compound  symmetry  case  method  remark  result
the (32-52) twin boundary in WC-type TaN  -  -  DFT-r2SCAN  not checked against measurements  separation energy per unit area with respect to the crystal's relaxed free surfaces 4.12 J/m²; work of separation of the perfect crystal along the grain boundary planes 6.97 J/m²
cleavage of hydrogen from surface-bound CHCHCHCHCH, with CHCHCHCCH and H both staying adsorbed, on TaSi2(10-12) terminated by silicon  -  -  harmonic transition-state theory on rev-vdW-DF2  this method missed its lab check on barriers; the surface itself rearranges  log10 of the forward rate coefficient in s⁻¹ at 200 °C 6.1; log10 of the forward rate coefficient in s⁻¹ at 300 °C 7.4; log10 of the forward rate coefficient in s⁻¹ at 400 °C 8.3; log10 of the reverse rate coefficient in s⁻¹ per surface site at 300 °C, for unit coverages of the reacting species 5.8
h-BN  P63/mmc, hexagonal  Cr_{B}  DD-RSH-CAM  a charge may not be stable; this method missed its lab check  lower limit of the stable charge states -2 e
(001)-oriented monoclinic HfO2 after surface hydroxylation (7.6 × 10¹⁴ OH/cm² in bridging sites)  -  C atom (in C9H24HfN3; bonded to 2 H, N and C; one of 3 alike) of the adsorbed product of the step O-H* + Hf(NEtMe)4 → O-Hf(NEtMe)3* + HNEtMe, at a coverage of 0.95/nm²  r2SCAN+rVV10  the product may have lower forms  minimum C–H bond length 1.09 Å; longest C–H bond length 1.10 Å; internuclear distance of the carbon-nitrogen bond 1.46 Å; C–C bond length 1.53 Å; vertical position with respect to the top non-H surface atom prior to adsorption 3.7 Å
the gas-phase dissociative ionization e⁻ + GeMeBr2 → GeBr2⁺ + CH3 + 2 e⁻  -  -  r2SCAN-D4//ωB97X-D3(BJ)  not checked against measurements  0 K thermochemical threshold energy 10.78 eV
a-InGaZnO4 (6.9 OH/nm²)  -  reaction C3H9OSi* + H* → C3H10OSi at a full inhibitor layer of (dimethylamino)trimethylsilane (bound by SiMe3(NMe2) + H* → SiC3H9* + C2H7N; 3.4 per nm²), surface cell area 1.16 nm²  transition-state theory on r2SCAN+rVV10  this method missed its lab check on layers' densities and losses; one patch of a glass that a learned potential made; the loss may only thin the layer; the saddle may be that of another motion; the slab has a lower form  log10(net TOF / s⁻¹) at 150 °C, without competing reactions -14.4; log10(net TOF / s⁻¹) at 250 °C, without competing reactions -8.1; log10(net TOF / s⁻¹) at 350 °C, without competing reactions -3.8; log10(net TOF / s⁻¹) at 450 °C, without competing reactions -0.7
surface step Al(CH3)3I* + Cu* ⟶ Al(CH3)2I* + Cu(CH3)* on θ-CuAl2(001) terminated by Al  -  -  harmonic transition-state theory on r2SCAN+rVV10//rev-vdW-DF2  the same calculation in rev-vdW-DF2 missed its lab check on barriers; only an estimate, as no saddle converged  log10 of the reverse rate coefficient in s⁻¹ per surface site at 300 °C, for unit coverages of the reacting species 0.6
gas-phase reaction AlHBr2 → AlBr + HBr  -  -  transition-state theory on ωB97M(2)//PBE0-D3(BJ) with Lindemann falloff  the same calculation in ωB97M-V missed its lab check on main-group rates  log10 of the first-order rate constant in s⁻¹ at 300 °C under 100 Pa of N2 -13.1
gas-phase dissociation AlMe3(CO) → AlMe2(CO) + CH3  -  -  r2SCAN-D4//ωB97X-D3(BJ)  not checked against measurements  bond dissociation energy at 0 K 2.61 eV
hydrogenated amorphous silicon nitride (SiN:H) with 20% H (modelled as Si44N62H26)  -  reaction Si-N + NH3 → Si-NH2 + H-N of one molecule with one Si-N bond, at one 1.75 Å bond picked as typical, with the attacked Si bonded to 4 N, and the leaving N to 3 Si at angles of 116° and 125° to the bond  rev-vdW-DF2 on r2SCAN+rVV10 geometries  the same calculation in r2SCAN+rVV10 missed its lab check on reaction energies; the glass is a bond-switching model; the attacked bond doesn't fully break  reaction energy relative to the gas-phase molecule and the pristine glass (negative = exothermic) 2.00 eV
romarchite (SnO)  -  Li_{i}, growth conditions chosen to minimise the dopant's formation energy, Li chemical potential -1.95 eV referenced to the element  r2SCAN+rVV10 with HSE06 band edges + a hydrogenic model with r2SCAN's band mass  an unsure finite-size correction; a lower state may be missing; not checked against measurements  E_f(q = 0, EF = E_VBM) 2.09 eV
near-interfacial H_i defect in an a-Al2O3/a-InGa3Zn2O8 stack  -  0.6 Å inside a-InGa3Zn2O8 from interface 1, coordinated by 1 O (q = +1) or 1 Zn (q = -1), EF = EV of a-InGa3Zn2O8, H2 molecule reference  DFT-r2SCAN  one site in one model; not checked against measurements  formation energy of the 0 charge state 2.06 eV; formation energy of the -1 charge state 2.92 eV